Computed values

delafossite copper gallium oxide (space group R-3m), biaxial ε∥ = -1.2%, (0001) plane | PET-OMat-S (machine-learned potential) | E_strain 2.717 meV per atom | average in-plane stress (tensile positive) -3.274 GPa
MgGeN2 (magnesium germanium nitride) (space group R3m), biaxial ε∥ = -0.75%, (0001) plane | optB88-vdW | E_strain 1.225 meV per atom | average in-plane stress (tensile positive) -2.266 GPa
AlB2-type scandium diboride (space group P6/mmm), biaxial ε∥ = -1.6%, (10-10) plane | CHGNet 0.3.0 (machine-learned potential) | E_strain 3.906 meV per atom | average in-plane stress (tensile positive) -4.072 GPa
ordered Si0.5Sn0.5 (space group P6_3mc), biaxial ε∥ = +0.75%, (0001) plane | PET-OMAD-S (machine-learned potential) | E_strain 1.101 meV per atom | average in-plane stress (tensile positive) 0.878 GPa
ordered Sn0.25Si0.75 (space group P-4m2), -2.4% [100] uniaxial strain, lateral dimensions fixed | GFN1-xTB (tight binding) | E_strain 5.538 meV per atom | axial stress under uniaxial loading (tensile positive) -3.194 GPa
B32 lithium aluminide, +3% [111] uniaxial strain, lateral dimensions fixed | r²SCAN | E_strain 5.239 meV per atom | axial stress under uniaxial loading (tensile positive) 3.445 GPa
φ-AgIn2 (space group I4/mcm), -0.5% biaxial strain in the (001) plane | PBEsol (remark: doubtful) | E_strain 0.429 meV per atom
Mg3NF3 (space group Pm-3m), biaxial ε∥ = +1.2%, (111) plane | PBE | E_strain 2.438 meV per atom | average in-plane stress (tensile positive) 2.821 GPa